Q: What does DFT (r2SCAN) give for Pd6Au5S [Immm, orthorhombic]?
A: The L* is 80, the a* (CIELAB colour) is 1, the b* value is 6 and the C* is 6.

Q: What does r2SCAN+U+rVV10 give for KSrVCl6 [P-31c, trigonal]?
A: The first-neighbor distance r(V–Cl) is 2.40 angstrom, the first-neighbor distance r(Sr–Cl) is 2.88 angstrom and the first-neighbor distance r(K–Cl) is 3.07 angstrom.

Q: What does DFT (r2SCAN) give for ScNbAs2 [R3m, rhombohedral]?
A: The electric field gradient (EFG) Vzz at scandium nuclei is -0.54 ×10²¹ V/m², the Sc quadrupolar asymmetry parameter ηQ is 0.00, the Sc NQCC (absolute value) is 2.90 MHz, the highest NQR transition frequency for Sc is 0.621 MHz, the electric field gradient (EFG) Vzz at niobium nuclei is -4.42 ×10²¹ V/m² and the Nb quadrupolar asymmetry parameter ηQ is 0.00.

Q: What does DFT (r2SCAN) give for CeSi5 [Immm, orthorhombic]?
A: The slope of ln(magnetic moment) vs. ln(volume) is 12.0 and the bulk modulus B is 86.2 GPa.